DFT results

Formula	Symmetry	Case	Functional	Remark	Result	expt.
O<sub>4</sub>VZn<sub>2</sub>	C2/m	(100) facet, 15.2 Å thin film	hybrid DFT (HSE06)	doubtful	calculated band gap 2.7 eV	-
N<sub>2</sub>OTi<sub>2</sub>	Cmc2<sub>1</sub>	-	DFT-PBEsol	doubtful	orientationally averaged effective hole mass (harmonic average) 1.923 m_e	-
MgPdSr	Pnma	(100) facet, 7.5 Å thin film	DFT (r2SCAN)	-	surface energy 0.9 J m-2	-
AuTa<sub>3</sub>	P4/mmm	-	DFT (r2SCAN)	-	unit-cell edge length a 3.376 Å; unit-cell edge length c 6.244 Å; volumetric mass density 17.26 g/cm³; mean nearest-neighbour (NN) spacing 2.838 Å; shortest interatomic distance d<sub>min</sub> 2.824 Å	-
LaYPt2	Amm2	(110) surface, 10.2 Å film	WC	-	workfunction 3.1 eV	-
AuCa<sub>4</sub>Mg	F-43m	indium at the magnesium position, 1-in-4 replacement	DFT-PBEsol	-	energy of substitution -0.9 eV	-
MoSe<sub>8</sub>TiW<sub>2</sub>	Pmm2	phosphorus at the selenium position (next to 1 Ti and 2 W), 1-in-16 replacement	rVV10	doubtful: the average over energy may be far from the value at the Fermi level itself, and can even change the other way	density of states within about 0.4 eV of the Fermi energy 0.381 states/eV per atom	-
IrPt<sub>2</sub>	P-3m1	iron at the iridium position, 1-in-9 replacement	DFT (r2SCAN)	-	unit-cell edge length a 2.770 Å; unit-cell edge length c 6.715 Å; average distance from the impurity site to the 12 nearest atoms 2.721 Å; change in average atomic volume -0.296 %	-
Al<sub>3</sub>Co<sub>3</sub>CuRu	P4mm	zinc at the aluminum position (next to 8 Al, 4 Co, 1 Cu and 1 Ru), 1-in-12 replacement	DFT-PBEsol	-	density of states within about 0.4 eV of the Fermi energy 0.749 states/eV per atom; degree of spin polarisation around E<sub>F</sub> -38.10 %; M<sub>tot</sub> per cell 12.43 Bohr magnetons; largest atomic spin magnetic moment 1.654 Bohr magnetons	-
Ru<sub>6</sub>Ti<sub>5</sub>Zn	Immm	-	DFT-PBEsol	-	density of states within about 0.4 eV of the Fermi energy 0.523 states/eV per atom	-
RbSbTe2	R-3m	Br substituting for Te, 1 in 14	hybrid DFT (HSE06)	-	calculated largest spacing between adjacent energy levels near the Fermi level 1.047 eV; calculated E<sub>LUMO</sub> − E<sub>HOMO</sub> 0.000 eV	-
Au<sub>2</sub>Ba<sub>8</sub>CuRh	P2/m	neutral vacancy on the barium sublattice (next to 2 Au and 1 Rh), 24-atom supercell, elemental reference states	DFT-PBEsol	-	E<sub>form</sub> 1.9 eV	-
Ru<sub>5</sub>ScZr<sub>4</sub>	P4/mmm	(110) facet, 4.6 Å thin film	hybrid DFT (HSE06)	-	calculated band gap 0.0 eV	-
CdSe<sub>2</sub>Te<sub>6</sub>Zn<sub>7</sub>	Pmm2	neutral copper at an interstitial site, calculated in a cell of 32 atoms	hybrid DFT (HSE06)	-	calculated largest spacing between adjacent energy levels near the Fermi level 1.718 eV; calculated E<sub>LUMO</sub> − E<sub>HOMO</sub> 0.000 eV	-
Ca2Ru3O8	C2/m	(110) surface, 9.9 Å film	hybrid DFT (HSE06)	doubtful	calculated band gap 1.3 eV	-
RbSn2Cl5	I4/mcm	-	SCAN	doubtful: it includes the strain energy of another functional's geometry	formation energy from the elements -1.4 eV/atom	-
Br<sub>2</sub>S<sub>2</sub>Zr	C2/m	-	HSE06+D3	-	calculated band gap 2.4 eV	-
Pr2Fe2O3Se2	I4/mmm	-	SevenNet-0 (machine-learned potential)	-	average volume per atom 18 Å^3/atom	-
HgTe<sub>2</sub>Zn	I-42d	-	PET-OMat-S (machine-learned potential)	-	bulk modulus 37 GPa	-
PdSbTi<sub>6</sub>	Pm-3	-	hybrid DFT (HSE06)	-	density of states within about 0.4 eV of the Fermi energy 0.690 states/eV per atom; Hill-averaged shear modulus G<sub>H</sub> 69.73 GPa; VRH Young's modulus 179.2 GPa; stiffness matrix element C11 244.2 GPa; stiffness matrix element C12 86.13 GPa; stiffness matrix element C44 64.14 GPa	-
FeGaMn<sub>2</sub>	P4/mmm	neutral manganese-on-gallium antisite defect, calculated in a cell of 32 atoms	mBEEF	doubtful	density of states within about 0.4 eV of the Fermi energy 0.703 states/eV per atom; degree of spin polarisation around E<sub>F</sub> 14.13 %; M<sub>tot</sub> per cell 55.13 Bohr magnetons; largest atomic spin magnetic moment 3.238 Bohr magnetons	-
Sc3ZnAl3Si2	P-62m	-	hybrid DFT (HSE06)	doubtful: it includes the strain energy of another functional's geometry	formation energy from the elements -0.6 eV/atom	-
Au<sub>4</sub>Ba<sub>3</sub>Cu<sub>2</sub>	C2/m	-	DFT (r2SCAN)	-	density of states within about 0.2 eV of the Fermi energy 0.368 states/eV per atom	-
palladium diselenide (PdSe<sub>2</sub>)	Pa-3	cadmium at the palladium position, 1-in-8 replacement	hybrid DFT (HSE06)	doubtful: it includes the strain energy of another functional's geometry	energy of substitution -0.2 eV	-
Al<sub>7</sub>Pd<sub>2</sub>Y<sub>3</sub>	R-3m	-	r2SCAN+D3(BJ)	-	formation energy from the elements -0.8 eV/atom	-
CaGe<sub>6</sub>Ru<sub>4</sub>	I-42m	(001) facet, 9.1 Å thin film	DFT (r2SCAN)	doubtful: it includes the strain energy of another functional's geometry	surface energy 1.6 J m-2	-
indium(III) arsenide (InAs)	P4<sub>2</sub>/mnm	(001) facet, 8.6 Å thin film	DFT-PBEsol	-	calculated minimum direct band gap 0.736 eV	bulk InAs (zinc blende, F-43m): band gap 0.36 eV
HfCuGe2	P4/nmm	Ti substituting for Hf, 1 in 8	r2SCAN+SOC	-	energy of substitution 0.4 eV	-
Co<sub>2</sub>LaRu	R3m	-	DFT-PBEsol	-	magnetic moment per atom 0.6 μB per atom	-
AgAuAl2O4	C2/m	-	DFT (r2SCAN)	-	average distance from Ag to its 2 nearest neighbors 2.141 Å; average distance from Au to its 2 nearest neighbors 2.086 Å	-
Hf<sub>2</sub>N<sub>4</sub>Zr<sub>3</sub>	P-3m1	-	MACE-MPA-0 (machine-learned potential)	-	formation energy from the elements -1.6 eV/atom	-
ilmenite-type LN	R-3	ruthenium at the niobium position, 1-in-8 replacement	DFT (r2SCAN)	-	unit-cell edge length a 5.190 Å; unit-cell edge length c 14.20 Å; average distance from the impurity site to the 6 nearest atoms 1.967 Å; change in average atomic volume -0.907 %	-